Within r2SCAN+U+rVV10, Cs3Cr2Br7 (space group I4/mmm) is found to have a Cr atomic magnetic moment μ(Cr) of 3.68 μB. Within r2SCAN, Ag8AuPt2 (space group C2/m, #12) is found to have an ε2 at 0.5 eV excluding the intraband (Drude) term of 89, an ε2 at 0.75 eV excluding the intraband (Drude) term of 39, an ε2 at 1 eV excluding the intraband (Drude) term of 19, an ε2 at 1.25 eV excluding the intraband (Drude) term of 15, an ε2 at 1.5 eV excluding the intraband (Drude) term of 14 and an ε2 at 2 eV excluding the intraband (Drude) term of 11. Within r2SCAN+U, BaF7GaMn (space group C2/c, #15) is found to have a Pugh's ratio B/G of 2.55, a longitudinal wave speed cL of 4.70 km/s, a transverse sound velocity of 2.38 km/s, an average sound speed v_avg of 2.67 km/s, a Debye characteristic temperature of 335 K and a minimum lattice thermal conductivity κ_min of 0.94 W/mK. InS8Ti5 (space group C2/m, #12) was studied in HSE06, where its maximum absolute site-projected moment within Ti spheres equals 0.68 μB. Sc2Mg3In (space group Fmmm) was studied in r2SCAN, where its ρλ product along the least favorable axis equals 24.0 ×10⁻¹⁶ Ω m² and its spin polarization P of the electric current equals -16 %. Ti3Se2 (space group I4/mmm) was studied in r2SCAN+rVV10, where its mean Ti Bader volume equals 13.6 Å3 and its mean Se Bader volume equals 26.1 Å3. Within r2SCAN, Ca2Ge2NiRh (space group P-4m2, #115) is found to have an absorption cross section per unit volume of a small sphere in water from 400 to 700 nm of 20 μm²/μm³ and an absorption cross section per unit volume of a small sphere in water from 700 to 1350 nm of 8.7 μm²/μm³. AgHfInS4 (space group Imma, #74) was studied in r2SCAN, where its K0 equals 73 GPa. Within r2SCAN+U shifted to the HSE06 gap, CFeLi2O7P (space group P-1, #2) is found to have an optical absorption edge at 1 μm⁻¹ (direct transitions only) of 4.15 eV, a calculated offset of the absorption onset above the band gap of 0.48 eV, an optical absorption edge at 10 μm⁻¹ (direct transitions only) of 4.66 eV, an absorption coefficient at 589 nm from direct transitions of 0.00 per μm and an ideal solar conversion efficiency of a 0.5 micron thick PV cell without phonon-assisted absorption of 0.2 %. Mn5Si2V (space group R-3m, #166) was studied in r2SCAN, where its ħω_p equals 2.44 eV, its Fermi-surface rms average of vF equals 2.42 ×10⁵ m/s, its electrical resistivity times electron MFP equals 21.2 ×10⁻¹⁶ Ω m², its minimum plasma energy ħω_p equals 2.27 eV, its largest principal plasma frequency equals 2.52 eV and its figure of merit ρλ along the optimal transport axis equals 19.4 ×10⁻¹⁶ Ω m². AlGe2Sc3 (space group Immm, #71) was studied in r2SCAN, where its DOS at EF equals 0.57 per eV per atom. Ca2IrSi2 (space group C2/m, #12) was studied in r2SCAN, where its mean atomic volume equals 20.5 A^3/atom. Within r2SCAN, Ge3Lu5O (space group P63/mcm, #193) is found to have a CIE 1976 lightness of 70, a color coordinate a* of 1, a b* (CIELAB color) of -4 and a C* (CIELAB color) of 4. Al5As2PSe3 (space group Pmm2) was studied in HSE06, where its calculated lowest direct bandgap equals 1.95 eV and its calculated band gap including spin-orbit coupling equals 1.94 eV. Be17Zr2 (space group R-3m, #166) was studied in r2SCAN, where its ħω_p equals 4.12 eV, its Fermi-surface rms average of vF equals 6.11 ×10⁵ m/s, its electrical resistivity times electron MFP equals 18.7 ×10⁻¹⁶ Ω m², its minimum plasma energy ħω_p equals 4.10 eV, its largest principal plasma frequency equals 4.16 eV and its figure of merit ρλ along the optimal transport axis equals 18.3 ×10⁻¹⁶ Ω m². Within r2SCAN, Al9Mg2Zn (space group P4/mmm, #123) is found to have a mean Mg Bader volume of 5.8 Å3, a mean Zn Bader volume of 17.3 Å3 and a mean Al Bader volume of 19.1 Å3. Within r2SCAN, IrMg2 (space group I4/mcm, #140) is found to have an ε2 at 3 eV excluding the intraband (Drude) term of 8.0 and an ε2 at 5 eV excluding the intraband (Drude) term of 6.4. Ag8In2Sn (space group C2/m, #12) was studied in r2SCAN, where its In-site Vzz equals -1.65 ×10²¹ V/m², its η of the EFG at In equals 0.17, its In NQCC (absolute value) equals 30.8 MHz and its highest-frequency In NQR line equals 5.12 MHz. Within r2SCAN, CdCu2S8Sn3 (space group R-3m, #166) is found to have a Cu-site Vzz of 8.10 ×10²¹ V/m², a η of the EFG at Cu of 0.00, a Cu NQCC (absolute value) of 43.1 MHz, a highest-frequency Cu NQR line of 21.5 MHz, a Cd-site Vzz of -2.20 ×10²¹ V/m² and a η of the EFG at Cd of 0.00. Within r2SCAN+U, AgBr6Na2Pu (space group P21/c, #14) is found to have an onset of opposite-spin states below the top of the valence band of 0.37 eV and an opposite-spin conduction band edge above the CBM of 1.57 eV. Ge2La6NiS14 (space group P3, #143) was studied in r2SCAN, where its effective DOS Nv (T = 300 K) equals 1.8e+20 per cm³, its splitting between the top valence band and the next same-spin band equals 0.03 eV and its energy separation between the spin-up and spin-down valence-band maxima equals 0.12 eV. Within r2SCAN, Al6Cu6Zr (space group Immm, #71) is found to have an unscreened intraband plasma energy of 5.03 eV, a lowest of the three principal unscreened plasma energies of 4.60 eV, an energy of the lowest-lying plasmon of 16.41 eV, a localized surface plasmon resonance quality factor −ε1/ε2 at 633 nm of 0.05, a fraction of incident sunlight absorbed by an opaque specimen of 39 % and a T_lum (film thickness 10 nm) of 22 %. Within r2SCAN, Au8InMg2 (space group Immm, #71) is found to have an In NQCC (absolute value) of 246 MHz and a highest-frequency In NQR line of 40.9 MHz. BrY (space group R-3m, #166) was studied in r2SCAN+rVV10, where its n-type DOS effective mass equals 6.8 m₀, its CB effective density of states at 300 K equals 4.5e+20 per cm³, its ΔE to next CB (same spin) equals 0.58 eV, its hole mass equals 1.9 m₀, its DOS effective mass m*_DOS (holes) equals 2.3 m₀ and its effective DOS Nv (T = 300 K) equals 9e+19 per cm³.